Computed values

| Crystal | Case | Theory | Remark | Result |
|---|---|---|---|---|
| gaseous hexacarbonylchromium (Cr(CO)6) | Cr atom (bonded to 6 C), isolated molecule | RPBE ΔSCF on r2SCAN+rVV10 geometries | its calibration, in a metal, may not carry over; less sure for a transition metal in a compound | core-level Cr 2p3/2 binding energy (from the vacuum level, calibrated to one measured line) 581.59 eV |
| adsorbate-free Ir (111) facet | Cr atom (in C4CrO4; bonded to 4 C, and to 3 Ir of the surface) of reacted Cr(CO)6 (split into C4CrO4 (on Ir) and 2 × CO (on Ir)), coverage 0.98 per nm² | r2SCAN ΔSCF on r2SCAN+rVV10 geometries | its lab check passed, but had no case like this; its calibration, in a metal, may not carry over; other products may be lower; less sure for a transition metal in a compound | core-level Cr 2p3/2 binding energy (from the Fermi level, calibrated to one measured line) 573.78 eV |
| adsorbate-free Cu (111) facet | Cr atom (in C5CrO5; bonded to 5 C, and to 2 Cu of the surface) of reacted Cr(CO)6 (split into C5CrO5 (on Cu) and CO (on Cu)), coverage 1.14 per nm² | r2SCAN ΔSCF on r2SCAN+rVV10 geometries | its lab check passed, but had no case like this; its calibration, in a metal, may not carry over; other products may be lower; less sure for a transition metal in a compound | core-level Cr 2p3/2 binding energy (from the Fermi level, calibrated to one measured line) 574.33 eV |
| clean NiAl(110) slab | Cr atom (bonded to 6 C) of intact adsorbed Cr(CO)6, coverage 1.08 per nm² | RPBE ΔSCF on r2SCAN+rVV10 geometries | its lab check passed, but had no case like this; its calibration, in a metal, may not carry over; at best metastable, as a reacted form is lower; less sure for a transition metal in a compound | core-level Cr 2p3/2 binding energy (from the Fermi level, calibrated to one measured line) 574.97 eV |